DFT results

Calculations on TmAl3 (No. 221) with GGA-PBEsol yield an enthalpy of formation of -0.40 eV/atom.
Calculations on Sr2Cu2CoO2S2 (No. 139) with r²SCAN yield an enthalpy of formation of -1.55 eV/atom.
Calculations on Zr5Zn4Ga (P4/mmm) with r²SCAN (remark: doubtful: it includes the strain energy of another functional's geometry) yield an enthalpy of formation of -0.34 eV/atom.
Calculations on Ti2CuH2 (No. 139) with r2SCAN+rVV10 yield an enthalpy of formation of -0.35 eV/atom.